Calculated properties

Task: estimate the r²SCAN+SOC result for a neutral Ta vacancy in Sc2TaRh9 [P4/mmm] (48-atom cell, from the pure elements) (remark: doubtful: it includes the strain energy of another functional's geometry).
Answer: energy of formation 4.71 eV

Q: What does r2SCAN give for a neutral Au antisite on the Mg site in Mg₂Au₂Ag [No. 127] (pure-element reservoirs, 30-atom supercell)?
A: The energy of formation is 1.06 eV.

Task: estimate the WC result for the neutral Se vacancy in CdZn₂SeTe₂ [No. 119] (pure-element reservoirs, 30-atom supercell) (remark: doubtful: it includes the strain energy of another functional's geometry).
Answer: energy of formation 3.40 eV

Q: What does PET-OMat-S (machine-learned potential) give for a neutral Si-on-Pd antisite in Pd2Ni3GeSi3 [Amm2] (36-atom cell, from the pure elements)?
A: The energy of formation is 2.00 eV.

Q: What does MACE-MPA-0 (machine-learned potential) give for neutral interstitial O in Ir₈Pt [No. 139] (27-atom cell, Ir-rich growth conditions)?
A: The energy of formation is 2.84 eV.

Task: estimate the r2SCAN result for neutral interstitial H in ScCu₈Sn₃ [No. 156] (pure-element reservoirs, 36-atom supercell).
Answer: energy of formation 0.10 eV

Q: What does r2SCAN give for the neutral Y vacancy in YSc₃Ni₄ [No. 166] (pure-element reservoirs, 32-atom supercell)?
A: The energy of formation is 3.09 eV.

Q: What does PET-OMAD-S (machine-learned potential) give for the neutral O vacancy (site 1 of 2) in Zr₂O [No. 162] (27-atom cell, Zr-rich growth conditions)?
A: The energy of formation is 0.16 eV.

Q: What does SevenNet-0+D3(BJ) (machine-learned potential) give for the neutral Li vacancy in LiCuIn₂S₄ [No. 82] (pure-element reservoirs, 40-atom supercell)?
A: The energy of formation is 2.57 eV.

Task: estimate the HSE06 result for neutral interstitial H in BaAu₂GaAl [No. 119] (pure-element reservoirs, 25-atom supercell) (remark: doubtful: it includes the strain energy of another functional's geometry).
Answer: energy of formation -0.15 eV

Task: estimate the HSE06 result for a neutral Ca vacancy (4-fold site) in Ca5Ge3 [I4/mcm] (32-atom cell, Ge-rich) (remark: doubtful: it includes the strain energy of another functional's geometry).
Answer: energy of formation 1.37 eV

Task: estimate the r2SCAN result for the neutral S vacancy in MgCdS₂ [No. 115] (pure-element reservoirs, 32-atom supercell).
Answer: energy of formation 3.57 eV

Q: What does r²SCAN+D4 give for a neutral Br antisite on the I site in Cu₂HgBr₃I [No. 8] (pure-element reservoirs, 35-atom supercell) (remark: doubtful: it includes the strain energy of another functional's geometry)?
A: The energy of formation is -0.13 eV.

Q: What does PBEsol give for the neutral Cl vacancy in cesium hexachloroplumbate(IV) [No. 147] (pure-element reservoirs, 27-atom supercell)?
A: The energy of formation is 0.89 eV.

Q: What does PBEsol give for a neutral Pd antisite on the Fe site in Fe₂Pd₃Ni₃ [No. 47] (pure-element reservoirs, 32-atom supercell)?
A: The energy of formation is 0.26 eV.

Q: What does PET-OMat-S (machine-learned potential) give for a neutral Ga-on-Si antisite in Sc5Ga2Si [Fmmm] (32-atom cell, from the pure elements)?
A: The energy of formation is 0.39 eV.

Task: estimate the HSE06 result for the neutral Nb vacancy (site 2 of 3) in Nb₁₀Ge₇ [No. 162] (34-atom cell, Ge-rich growth conditions) (remark: doubtful: it includes the strain energy of another functional's geometry).
Answer: energy of formation 1.27 eV

Q: What does LDA give for a neutral I-on-Au antisite in Ba2AuO2I [R-3m] (24-atom cell, from the pure elements) (remark: doubtful: it includes the strain energy of another functional's geometry)?
A: The energy of formation is -1.19 eV.

Task: estimate the PBEsol result for a neutral vanadium antisite on the Ga site in V₂FeGa [No. 40] (pure-element reservoirs, 32-atom supercell).
Answer: energy of formation 0.82 eV

Task: estimate the MACE-MPA-0 (machine-learned potential) result for a neutral Pt vacancy (next to 5 Al and 3 Ni) in Pt2NiAl3 [R3m] (24-atom cell, from the pure elements).
Answer: energy of formation 2.11 eV

Q: What does HSE06 give for a neutral Sn antisite on the Cd site in Pb₂CdSnSe₄ [No. 10] (pure-element reservoirs, 32-atom supercell) (remark: doubtful: it includes the strain energy of another functional's geometry)?
A: The energy of formation is 0.31 eV.

Task: estimate the GAM result for the neutral La self-interstitial in Ca₂LaAl₉ [No. 12] (pure-element reservoirs, 36-atom supercell) (remark: doubtful: it includes the strain energy of another functional's geometry).
Answer: energy of formation 1.74 eV

Q: What does HSE06 give for the neutral Se vacancy (site 3 of 5) in Be₂Zn₃Se₅ [No. 160] (pure-element reservoirs, 40-atom supercell)?
A: The energy of formation is 3.75 eV.

Task: estimate the r2SCAN result for the neutral N vacancy in Ta₅MoN₆ [No. 174] (pure-element reservoirs, 36-atom supercell).
Answer: energy of formation 2.63 eV